Computed values

trigonal Cs3SrCd2Br9 in P-3m1
functional: r2SCAN+rVV10
nearest-neighbour bond length d(Cd–Br): 2.73 angstrom
nearest-neighbour bond length d(Sr–Br): 2.94 angstrom
nearest-neighbour bond length d(Cs–Br): 3.93 angstrom

triclinic C6H6I2N2O in P-1
functional: r2SCAN+rVV10
nearest-neighbour bond length d(H–N): 1.01 angstrom
nearest-neighbour bond length d(C–H): 1.08 angstrom
nearest-neighbour bond length d(C–O): 1.24 angstrom
nearest-neighbour bond length d(C–N): 1.33 angstrom
dNN(C–C): 1.38 angstrom
nearest-neighbour bond length d(N–I): 2.38 angstrom

hexagonal HfNb4S8 in P6_3/mmc
functional: r2SCAN meta-GGA
nearest-neighbour bond length d(Nb–S): 2.45 angstrom
nearest-neighbour bond length d(Hf–S): 2.53 angstrom

Na2CaZn2S4 in C2/m
functional: r2SCAN meta-GGA
nearest-neighbour bond length d(Zn–S): 2.26 angstrom
nearest-neighbour bond length d(Ca–S): 2.79 angstrom
nearest-neighbour bond length d(Na–S): 2.83 angstrom

CsCaTmCl6 in P312
functional: r2SCAN+rVV10
nearest-neighbour bond length d(Tm–Cl): 2.60 angstrom
nearest-neighbour bond length d(Ca–Cl): 2.72 angstrom
nearest-neighbour bond length d(Cs–Cl): 3.43 angstrom

orthorhombic WNi2Rh in Pnma
functional: r2SCAN meta-GGA
nearest-neighbour bond length d(W–Ni): 2.52 angstrom
nearest-neighbour bond length d(Ni–Rh): 2.57 angstrom

Nb2Mn3Al in P63/mmc
functional: r2SCAN meta-GGA
dNN(Mn–Mn): 2.41 angstrom
nearest-neighbour bond length d(Mn–Al): 2.54 angstrom
nearest-neighbour bond length d(Nb–Mn): 2.92 angstrom

monoclinic Ca2Rh2Zn in C2/c
functional: r2SCAN meta-GGA
nearest-neighbour bond length d(Rh–Zn): 2.51 angstrom
nearest-neighbour bond length d(Ca–Rh): 2.96 angstrom

monoclinic EuCO2Cl in C2/m
functional: r2SCAN meta-GGA
nearest-neighbour bond length d(C–O): 1.27 angstrom
nearest-neighbour bond length d(Eu–O): 2.51 angstrom
nearest-neighbour bond length d(Eu–Cl): 3.02 angstrom

monoclinic RbSrRuO3 in C2/m
functional: r2SCAN meta-GGA
nearest-neighbour bond length d(Ru–O): 1.93 angstrom
nearest-neighbour bond length d(Sr–O): 2.49 angstrom
nearest-neighbour bond length d(Rb–O): 2.84 angstrom

tetragonal Y2ZrP3 in I4/mmm
functional: r2SCAN meta-GGA
nearest-neighbour bond length d(Zr–P): 2.68 angstrom
nearest-neighbour bond length d(Y–P): 2.76 angstrom

orthorhombic Ca4Au3In in Pmm2
functional: r2SCAN meta-GGA
nearest-neighbour bond length d(Au–In): 2.89 angstrom
dNN(Au–Au): 2.90 angstrom
nearest-neighbour bond length d(Ca–Au): 3.04 angstrom

Pd3Au7 in C2/m
functional: r2SCAN meta-GGA
nearest-neighbour bond length d(Pd–Au): 2.82 angstrom
dNN(Au–Au): 2.85 angstrom

monoclinic Au4Sn2Sb in P2_1/m
functional: r2SCAN meta-GGA
nearest-neighbour bond length d(Au–Sb): 2.73 angstrom
dNN(Au–Au): 2.80 angstrom
nearest-neighbour bond length d(Au–Sn): 2.82 angstrom

trigonal PaPdGeH in P3m1
functional: r2SCAN meta-GGA
nearest-neighbour bond length d(Pd–H): 1.77 angstrom
nearest-neighbour bond length d(Pa–H): 2.45 angstrom
nearest-neighbour bond length d(Pd–Ge): 2.49 angstrom

Ti2MoSn in Cmcm
functional: r2SCAN meta-GGA
nearest-neighbour bond length d(Ti–Mo): 2.71 angstrom
nearest-neighbour bond length d(Ti–Sn): 2.76 angstrom

orthorhombic Ag2InSn in Amm2
functional: r2SCAN meta-GGA
nearest-neighbour bond length d(Ag–In): 2.85 angstrom
nearest-neighbour bond length d(Ag–Sn): 2.85 angstrom

NbPd2Ag in P4/mmm
functional: r2SCAN meta-GGA
nearest-neighbour bond length d(Nb–Pd): 2.78 angstrom
dNN(Ag–Ag): 2.86 angstrom

cubic Mg6MnS8 in Fm-3m
functional: r2SCAN meta-GGA
nearest-neighbour bond length d(Mn–S): 2.40 angstrom
nearest-neighbour bond length d(Mg–S): 2.58 angstrom

hexagonal Gd3Ni8Sn4 in P6_3mc
functional: r2SCAN meta-GGA
dNN(Ni–Ni): 2.40 angstrom
nearest-neighbour bond length d(Ni–Sn): 2.55 angstrom
nearest-neighbour bond length d(Gd–Ni): 3.06 angstrom

monoclinic Pd8Pt2Zn in C2/m
functional: r2SCAN meta-GGA
dNN(Pd–Pd): 2.70 angstrom
nearest-neighbour bond length d(Pd–Zn): 2.71 angstrom
dNN(Pt–Pt): 2.75 angstrom

tetragonal Pd9CuSb2 in P4/mmm
functional: r2SCAN meta-GGA
nearest-neighbour bond length d(Pd–Cu): 2.73 angstrom
dNN(Pd–Pd): 2.73 angstrom
nearest-neighbour bond length d(Pd–Sb): 2.75 angstrom

LiPr2RuO6 in P21/c
functional: r2SCAN meta-GGA
nearest-neighbour bond length d(Ru–O): 1.95 angstrom
nearest-neighbour bond length d(Li–O): 2.06 angstrom
nearest-neighbour bond length d(Pr–O): 2.39 angstrom

orthorhombic YAlS3 in Pnma
functional: r2SCAN meta-GGA
nearest-neighbour bond length d(Al–S): 2.40 angstrom
nearest-neighbour bond length d(Y–S): 2.71 angstrom